[SevenNet-l3i5 (machine-learned potential)] α-Ga₂O₃ (space group R3̄c, no. 167), (0001) face, 9.1 Å thick film: surface energy = 0.85 J/m²
[DFT-PBEsol] PbSn (space group Pmma), (110) surface, 11.8 Å film: surface energy = 0.07 J/m²
[DFT-PBEsol] ordered In₀.₆Ga₀.₂Al₀.₂As (space group R3m, no. 160), (112̄0) face, 8.4 Å thick film: surface energy = 0.56 J/m²
[DFT-PBEsol] FeB-type HfSi, (100) face, 13.8 Å thick film (remark: doubtful: it includes the strain energy of another functional's geometry): surface energy = 2.75 J/m²